DFT results

[ωB97M-V//ωB97X-D3(BJ)] gaseous ReO2Cl2, name: dichlorodioxorhenium: Re 5d contribution to the orbital occupied by the extra electron at the optimized anion geometry = 65 %, Cl 3p contribution to the orbital occupied by the extra electron at the optimized anion geometry = 17 %, O 2p contribution to the orbital occupied by the extra electron at the optimized anion geometry = 10 %, Re 6s contribution to the orbital occupied by the extra electron at the optimized anion geometry = 5 %, root-mean-square (RMS) radius of the orbital occupied by the extra electron in the geometry-optimized anion = 1.6 Å
[ωB97M-V//ωB97X-D3(BJ)] gaseous ReI3, name: rhenium triiodide: Re 5d contribution to the orbital occupied by the extra electron at the optimized anion geometry = 49 %, I 5p contribution to the orbital occupied by the extra electron at the optimized anion geometry = 47 %, root-mean-square (RMS) radius of the orbital occupied by the extra electron in the geometry-optimized anion = 2.3 Å
[ωB97M-V//ωB97X-D3(BJ)] gaseous ReO2H, name: hydridodioxorhenium: Re 5d contribution to the orbital occupied by the extra electron at the optimized anion geometry = 67 %, Re 6s contribution to the orbital occupied by the extra electron at the optimized anion geometry = 28 %, O 2p contribution to the orbital occupied by the extra electron at the optimized anion geometry = 4 %, root-mean-square (RMS) radius of the orbital occupied by the extra electron in the geometry-optimized anion = 1.5 Å
[ωB97M-V//ωB97X-D3(BJ)] gaseous ReOF3, name: trifluorooxorhenium: Re 5d contribution to the orbital occupied by the extra electron at the optimized anion geometry = 77 %, F 2p contribution to the orbital occupied by the extra electron at the optimized anion geometry = 16 %, Re 6s contribution to the orbital occupied by the extra electron at the optimized anion geometry = 5 %, root-mean-square (RMS) radius of the orbital occupied by the extra electron in the geometry-optimized anion = 1.3 Å